DFT results

Al₅Co₂MnPtNi (Pm, no. 6) was studied in PBEsol, where its theoretical density equals 7.713 g cm⁻³, its mean nearest-neighbour distance equals 2.471 Å, its a-axis lattice constant equals 6.434 Å, its unit cell dimension b equals 2.860 Å and its average first-shell bond length around the Al site equals 2.639 Å. When Au (Fm-3m) is measured, the transverse speed of sound is 1200 m/s (293 K, hard-drawn). When Au (fcc, Fm-3m) is measured, the Debye temperature is 165 K (0 K, calorimetric). When Au (phase not stated) is measured, the longitudinal speed of sound is 3.24 km/s (plate (bulk) velocity). hcp Au (P6₃/mmc, no. 194) was studied in PBE, where its longitudinal wave velocity of the polycrystalline aggregate equals 3.059 km/s, its polycrystalline transverse sound velocity equals 1.154 km/s and its Debye temperature from elastic constants equals 148.0 K. Within MACE-MPA-0 (machine-learned potential), CdIn₂GeO₆ (P6̄m2, no. 187) (remark: without LO-TO splitting) is found to have a highest phonon wavenumber at q = 0 (without LO–TO splitting) of 724 cm-1. Within LDA, GeSi₅N₈ (I4̄, no. 82) ((110)-plane biaxial strain: +1%) is found to have an electron effective mass of 0.67 mₑ. Within PBEsol, magnesium zinc oxide (Mg₇ZnO₈) (P2/m, no. 10) (under +1.2% shear between [100] and [010]) is found to have a reciprocal of the direction-averaged inverse hole effective mass of 2.314 mₑ, a strain energy Es of 0.515 meV atom⁻¹ and a shear stress τ of 1.468 GPa. Within PET-OMAD-S (machine-learned potential), InBAl2P4 (Pmm2) is found to have a ΔHf of -0.30 eV per atom. Sn4ZnSe5 (I4/mmm) was studied in PBEsol, where its ΔHf equals -0.40 eV per atom. Sc2FeAlO6 (P4/mmm) (at 12 GPa) was studied in CHGNet 0.3.0 (machine-learned potential), where its volume equals 9.9 A^3/atom.